Simulation summary

With DD-PBE0 on HSE06 geometries, we obtain for a defect pair of Li on the Al site and Ca on the Al site in wurtzite AlN [P6<sub>3</sub>mc] (charge -2, spin 1/2, about Cs symmetry, nucleus: N with 4 Al at 1.86 to 1.92 Å, 2.81 Å from the atom with the most spin, mean of 2 alike) a ¹⁴N isotropic hyperfine coupling constant of 3.05 MHz, a nitrogen-14 anisotropic hyperfine parameter (A∥ − a)/2 of 1.89 MHz, a ¹⁴N quadrupole coupling constant e²qQ/h of -0.31 MHz and an integrated spin magnetization in the atom's Voronoi volume of 0.031 electrons.
With r2SCAN on HSE06 geometries, we obtain for a defect pair of In on the Ga site and Cd on the Ga site in wurtzite GaN [P6<sub>3</sub>mc] (charge +1, spin 1, about C1 symmetry, nucleus: N with 3 Ga at 1.94 to 1.96 Å and 1 Cd at 2.19 Å, with the most spin) (remark: in a test radical the isotropic part was over 25% off the all-electron value) a ¹⁴N isotropic hyperfine coupling constant of 9.57 MHz and a nitrogen-14 anisotropic hyperfine parameter (A∥ − a)/2 of 6.37 MHz.
With DD-PBE0 on HSE06 geometries, we obtain for C on B's site next to a vacancy of N in BN [F-43m] (charge +1, spin 1/2, about C3v symmetry, nucleus: N with 1 C at 1.47 Å and 3 B at 1.58 to 1.59 Å, 1.47 Å from the atom with the most spin, mean of 3 alike) a ¹⁴N isotropic hyperfine coupling constant of 1.27 MHz, a nitrogen-14 anisotropic hyperfine parameter (A∥ − a)/2 of 1.94 MHz, a ¹⁴N quadrupole coupling constant e²qQ/h of 2.35 MHz and an integrated spin magnetization in the atom's Voronoi volume of 0.021 electrons.